Simulation summary

1. trigonal Al$_{6}$Se$_{5}$S [P3m1], at 1.5 GPa: PBEsol+D3(BJ) electron effective mass m* 0.42 m0
2. RbKPb2P2 [P3m1], on the lattice of RbKPb2As2: hybrid DFT (HSE06) electron effective mass m* 0.34 m0
3. monoclinic Sc$_{4}$Sb$_{2}$Se$_{9}$ [Cm]: PET-OMAD-S+D3(BJ) (machine-learned potential) frequency of the lowest Γ-point optical mode (negative values denote imaginary frequencies) 58.72 cm^-1
4. monoclinic ZnSiPBi [Cc]: DFT (LDA) (remark: doubtful) electron effective mass m* 0.05 m0
5. tetragonal TcCs$_{2}$FCl$_{5}$ [I4mm]: SevenNet-0 (machine-learned potential) (remark: without LO-TO splitting) highest Γ-point phonon frequency 478 cm^-1
6. trigonal Se [P3121]: rev-vdW-DF2 (remark: doubtful: it relaxed to a cell whose proportions differ from the given one's by over 8%) electron effective mass m* 0.10 m0
7. orthorhombic GeSc$_{2}$S$_{2}$Te$_{2}$ [Imm2]: PET-MAD-S 1.6 (machine-learned potential) formation energy from the elements -1.20 eV/atom
8. tetragonal GaInCu$_{2}$Ni$_{4}$ [I4/mmm], on the lattice of Pt4Cu2InGa: rev-vdW-DF2 net magnetization 0.00 Bohr magnetons per atom
9. Ti2MoRh [Pm-3m]: DFT (r2SCAN) calculated band gap 0.00 eV
10. KScSSe [R3m]: DFT (r2SCAN) electron effective mass m* 0.71 m0
11. orthorhombic Au$_{3}$Pd$_{3}$Mn$_{2}$ [Pmmm]: SOGGA11 formation energy from the elements -0.29 eV/atom
12. Sn4Se3Te, sheet, +2.25% biaxial strain in its plane: DFT-PBEsol (remark: doubtful) hole effective mass m$_{h}$* harmonically averaged over directions 0.121 m0
13. tetragonal GaLiGeSe$_{4}$ [I$\bar{4}$]: DFT-PBEsol electron effective mass m* 0.48 m0
14. Sr2Zn4GeSi3 [P-4m2], +1% biaxial strain in the (001) plane: WC atomic volume 19.4 Å³ per atom
15. monoclinic Tl$_{3}$K$_{2}$RbI$_{6}$ [C2/m]: MS2 (remark: doubtful: it includes the strain energy of another functional's geometry) formation energy from the elements -1.16 eV/atom
16. K3Na2AuO2Te [P-4m2], +1% biaxial strain in the (001) plane: hybrid DFT (HSE06) calculated direct band gap 2.852 eV, hole effective mass m$_{h}$* harmonically averaged over directions 1.152 m0, E(ε) − E(0) 0.854 meV per atom, average in-plane stress (σ$_{xx}$ + σ$_{yy}$)/2 (tensile > 0) 0.496 GPa
17. orthorhombic Ti$_{2}$Zr$_{3}$Si$_{3}$ [Cmcm], -1% biaxial strain in the (100) plane: DFT-PBEsol atomic volume 17.4 Å³ per atom
18. HgZnSSe [P63mc]: PET-OMat-S (machine-learned potential) frequency of the lowest Γ-point optical mode (negative values denote imaginary frequencies) 26.39 cm^-1
19. rhombohedral TlSbF$_{6}$ [R$\bar{3}$m], started as C2/m: hybrid DFT (HSE06) elastic stiffness constant C$_{33}$ 20.78 GPa, elastic stiffness constant C$_{44}$ 4.24 GPa, total-energy difference E − E_R$\bar{3}$m 0.00 meV per atom, Poisson's ratio from the Hill-averaged bulk and shear moduli 0.341, longitudinal sound speed in the polycrystalline material 2.103 km s⁻¹, polycrystalline shear wave velocity 1.034 km s⁻¹
20. Ag2Cu5 [R-3m]: EAM (force field) G$_{H}$ 48.18 GPa, isotropic Young's modulus in the Voigt–Reuss–Hill (VRH) scheme 130.0 GPa, total-energy difference E − E_I4/mmm 35.39 meV per atom, Poisson's ratio from the Hill-averaged bulk and shear moduli 0.349, longitudinal sound speed in the polycrystalline material 4.720 km s⁻¹, polycrystalline shear wave velocity 2.270 km s⁻¹
21. BaSiO3 [R-3m], +1.5% biaxial strain in the (0001) plane: hybrid DFT (HSE06) calculated direct band gap 5.266 eV, hole effective mass m$_{h}$* harmonically averaged over directions 1.788 m0, average in-plane stress (σ$_{xx}$ + σ$_{yy}$)/2 (tensile > 0) 5.054 GPa
22. orthorhombic Cs$_{4}$Ag$_{2}$AsBi [Amm2]: vdW-DF-cx calculated band gap 0.85 eV
23. trigonal NbZrHf$_{2}$S$_{8}$ [P3m1], +0.8% uniaxial strain along [1-100]: rev-vdW-DF2 atomic volume 21.5 Å³ per atom
24. monoclinic Hg$_{5}$Zn$_{3}$Se$_{4}$Te$_{4}$ [Cm], P1 order with 58% unlike pairs: DFT-PBEsol atomic volume 29.1 Å³ per atom